Calculated properties

GGA-PBEsol predicts that Ga2Al2SbAs3 in P3m1 (remark: doubtful: the cell and its end members may not have kept one structure) has an energy of mixing from GaAlSb2 and GaAlAs2 in the P3m1 structure of 16.18 meV/atom.
r²SCAN predicts that GaAlSbAs in P3m1, No. 156 (remark: doubtful: it includes the strain energy of another functional's geometry) has an energy of mixing from GaAlSb2 and GaAlAs2 in the P3m1 structure of 19.24 meV/atom.